DFT results

Q: What does r²SCAN give for chalcopyrite ZnSiN2 (+1% biaxial strain in the (110) plane)?
A: The frequency of the lowest Γ-point optical mode (negative values denote imaginary frequencies) is 180.9 cm⁻¹.

Q: What does HSE06 give for In3Al2P2As3 (R3m, no. 160)?
A: The ΔEf is -0.44 eV atom⁻¹.

Q: What does TASK give for Sb2B3P4As (R3m, no. 160)?
A: The theoretical bandgap energy is 0.00 eV.

Q: What does HSE06 give for TiMoGe2Si2 (F222)?
A: The theoretical bandgap energy is 0.00 eV.

Q: What does r²SCAN give for MnIn (Pm-3m, no. 221) (remark: not the ground state)?
A: The mean atomic volume is 18.1 Å³ per atom.

Task: estimate the r²SCAN result for Si2CN4 (Aea2, no. 41) (+1% biaxial strain in the (001) plane, other dimensions held).
Answer: theoretical minimum direct energy gap 4.961 eV

Task: estimate the mBEEF result for Ti3C (R-3c).
Answer: density of states within about 0.2 eV of the Fermi energy 0.745 states/eV per atom

Q: What does r²SCAN give for Cd2Pb2SnS5 (R3m, no. 160) (remark: doubtful)?
A: The εs is 150.3.

Q: What does MS1 give for Na3Ag3Sb2 (R-3m, no. 166)?
A: The ΔEf is -0.30 eV atom⁻¹.

Task: estimate the r2SCAN+rVV10 result for Mo4ZnInC2 (P-6m2, no. 187).
Answer: mean atomic volume 13.8 Å³ per atom

Q: What does LDA give for SrGeN2 (I-42d, no. 122)?
A: The ΔEf is -0.91 eV atom⁻¹.

Task: estimate the HSE06+D3(BJ) result for Ti4SnGeAs2Te4 (I-42m, no. 121).
Answer: compression modulus 111 GPa

Task: estimate the PBEsol result for Mg3HgS4 (P-43m, no. 215).
Answer: mean atomic volume 23.2 Å³ per atom

Task: estimate the HSEsol result for Ag2SbS3 (Imm2, no. 44) (remark: doubtful: it relaxed to a cell whose proportions differ from the given one's by over 8%).
Answer: Debye temperature (elastic) 204.1 K

Q: What does PBEsol give for Mo2Si (I4/mcm, no. 140) (+5.4% shear strain between [100] and [001])?
A: The theoretical bandgap energy is 0.00 eV.

Task: estimate the r²SCAN result for AgRhPbS4 (Imma, no. 74).
Answer: mean atomic volume 21.3 Å³ per atom